hydroxylated monoclinic HfO2(-111), with 2.3 terminal OH and 2.3 bridging OH per nm², N atom (in C3H9HfNO; bonded to 2 C and Hf) of the adsorbed product of the step (O)2Hf(NEtMe)2* + H2O → (O)2Hf(NEtMe)(OH)* + HNEtMe (earlier: Hf(NEtMe)4 binds at O-H and loses NEtMe as HNEtMe, then the grafted group loses NEtMe as HNEtMe to another O-H), coverage 0.76 per nm²
functional: r2SCAN ΔSCF on r2SCAN+rVV10 geometries
remark: not checked against measurements; the product may have lower forms
core-level N 1s binding-energy shift (relative to N bonded to 2 C and Hf in gaseous Hf(NEtMe)4): -0.06 eV

SiO2 on the polar faces of Al0.25Ga0.75N, N atom (bonded to 1 Al at 1.93 Å, 1 Si at 1.97 Å and 3 Ga at 1.97 to 2.31 Å; bonded to the added Si; 3.6 Å into the Al0.25Ga0.75N from the interface at the metal face (0001) of Al0.25Ga0.75N) at a Ga dangling bond (backed by three N) with Si in place of the Ga (charge +2; 1.6 Å into the Al0.25Ga0.75N from the interface at the metal face (0001) of Al0.25Ga0.75N) in a stack
functional: r2SCAN ΔSCF on HSE06 geometries
remark: atoms' shifts narrowly missed their lab check; one small model of the interface
core-level N 1s binding-energy shift (relative to the same atom without the defect): 1.52 eV

wurtzite AlN (P63mc), Ti_Al-Ge_Al pair, charge -2, atom: N with 3 Al at 1.79 to 1.98 Å and 1 Ti at 1.89 Å, 1.9 Å from the defect
functional: PBEsol ΔSCF on r2SCAN geometries
remark: such values missed their lab check
core-level N 1s binding-energy shift (relative to the perfect crystal): -2.28 eV

hydroxylated monoclinic ZrO2(001), with 7.5 bridging OH per nm², N atom (in C12H29N3Ta; bonded to 2 C and Ta, and to Zr of the surface) of the adsorbed product of the step O-H* + Ta(NtBu)(NEt2)3 → O-Ta(NtBu)(NEt2)2* + HNEt2, coverage 0.93 per nm²
functional: HSE06 ΔSCF on r2SCAN+rVV10 geometries
remark: not checked against measurements; the product may have lower forms
core-level N 1s binding-energy shift (relative to N bonded to 2 C and Ta in gaseous Ta(NtBu)(NEt2)3): -0.25 eV

wurtzite GaN (P63mc), Be on Ga's site next to Si on Ga's site, charge 0, atom: N with 1 Si at 1.75 Å, 2 Ga at 1.98 Å and 1 Be at 2.02 Å, 1.8 Å from the defect
functional: PBEsol ΔSCF on r2SCAN geometries
remark: such values missed their lab check
core-level N 1s binding-energy shift (relative to the perfect crystal): -0.01 eV

SiO2 (amorphous, dried, strained and exposed Si, free OH: 1.4/nm²), N atom (bonded to 2 C and Si) of intact adsorbed SiH2(NEt2)2, adsorbed at an areal density of 0.69/nm²
functional: HSE06 ΔSCF on r2SCAN+rVV10 geometries
remark: not checked against measurements; one small patch, and a learned potential made the glass; the surface is metastable, as it has a lower form; at best metastable, as a reacted form is lower
core-level N 1s binding-energy shift (relative to N bonded to 2 C and Si in gaseous SiH2(NEt2)2): 1.12 eV

cubic Sc2O3 (Ia-3), N on O's site next to Zr on Sc's site, charge -2, on the Sc site with 6 O at 2.08 to 2.16 Å, atom: N with 3 Sc at 2.07 to 2.10 Å and 1 Zr at 2.10 Å, part of the defect
functional: PBEsol ΔSCF on r2SCAN geometries
remark: such values missed their lab check
core-level N 1s binding-energy shift (relative to N on O's site at charge -1): 0.07 eV

SiO2 on Si3N4, N atom (bonded to 3 Si at 1.73 to 1.79 Å; 2.5 Å from the defect's centre; 3.2 Å into the amorphous Si3N4 from the interface) at interstitial O (charge -2; 2.6 Å into the amorphous Si3N4 from the interface) in a stack
functional: r2SCAN ΔSCF on HSE06 geometries
remark: atoms' shifts narrowly missed their lab check; one small model of the interface
core-level N 1s binding-energy shift (relative to the same atom without the defect): -2.06 eV

clean Rh(111) surface, N atom (bonded to O and Co) of intact adsorbed Co(CO)3(NO), adsorbed at an areal density of 1.01/nm²
functional: r2SCAN ΔSCF on r2SCAN+rVV10 geometries
remark: not checked against measurements; at best metastable, as a reacted form is lower
core-level N 1s binding-energy shift (relative to N bonded to O and Co in gaseous Co(CO)3(NO), after adding the adsorbate-free surface's work function): -2.99 eV
initial-state part of the N 1s shift (relative to N bonded to O and Co in gaseous Co(CO)3(NO), after adding the adsorbate-free surface's work function): 0.15 eV
final-state (screening) part of the N 1s shift (relative to N bonded to O and Co in gaseous Co(CO)3(NO), after adding the adsorbate-free surface's work function): -3.14 eV

Mo(110) surface with a 1/2 ML (2×1) oxygen overlayer in threefold sites, N atom (in C9H17HfN2; bonded to 2 C and Hf) of reacted HfCp(NMe2)3 (split into C9H17HfN2 (on Mo and O) and C2H6N (on Mo)), adsorbed at an areal density of 0.89/nm²
functional: r2SCAN ΔSCF on r2SCAN+rVV10 geometries
remark: not checked against measurements; other products may be lower; the hole is probably overscreened in this small cell
core-level N 1s binding-energy shift (relative to N bonded to 2 C and Hf in gaseous HfCp(NMe2)3, a mean over 3 such atoms, after adding the adsorbate-free surface's work function): 0.14 eV
final-state (screening) part of the N 1s shift (relative to N bonded to 2 C and Hf in gaseous HfCp(NMe2)3, a mean over 3 such atoms, after adding the adsorbate-free surface's work function): -1.59 eV

(2×2)-O_hcp/Ru(0001) at θ_O = 0.25, N atom (bonded to 2 C and Ta; one of 5 alike) of intact adsorbed Ta(NMe2)5, adsorbed at an areal density of 0.99/nm²
functional: PBEsol ΔSCF on r2SCAN+rVV10 geometries
remark: not checked against measurements; the hole is probably overscreened in this small cell
core-level N 1s binding-energy shift (relative to N bonded to 2 C and Ta in gaseous Ta(NMe2)5, a mean over 5 such atoms, after adding the adsorbate-free surface's work function): 0.22 eV

clean, symmetrically dimerized (2×1) diamond(100) surface, N atom (in C8H23HfN4; bonded to 2 C and Hf; N-C 1.45 to 1.46 Å, N-Hf 2.07 Å; one of 2 alike) of reacted Hf(NMe2)4 (split into C8H23HfN4 (on C) and H (on C)), adsorbed at an areal density of 0.99/nm²
functional: r2SCAN ΔSCF on r2SCAN+rVV10 geometries
remark: not checked against measurements; other products may be lower
core-level N 1s binding-energy shift (relative to N bonded to 2 C and Hf in gaseous Hf(NMe2)4): -0.25 eV
initial-state part of the N 1s shift (relative to N bonded to 2 C and Hf in gaseous Hf(NMe2)4): 1.08 eV
final-state (screening) part of the N 1s shift (relative to N bonded to 2 C and Hf in gaseous Hf(NMe2)4): -1.33 eV